DFT results

compound	case	theory	remark	result
4H-SiC	Mo_Si defect, 4H polytype, charge +1, spin 1/2, on the quasi-cubic site of Si, about Cs symmetry, nucleus: C with 4 Si at 1.87 to 1.89 Å, 4.37 Å from the atom with the most spin, mean of 2 alike	r²SCAN on HSE06 geometries	in a test radical the isotropic part was over 25% off the all-electron value	A_iso(¹³C) 2.68 MHz; anisotropic ¹³C HFC A_aniso (A∥ = A_iso + 2A_aniso) 0.38 MHz
cubic diamond (C)	In_C defect, charge +1, spin 1, about C3v symmetry, nucleus: C with 4 C at 1.50 to 1.57 Å, 1.5 Å from the atom with the most spin, mean of 6 alike	DD-PBE0 on HSE06 geometries	-	A_iso(¹³C) -5.67 MHz; anisotropic ¹³C HFC A_aniso (A∥ = A_iso + 2A_aniso) 1.55 MHz; N↑ − N↓ in the atom's Voronoi cell 0.018 electrons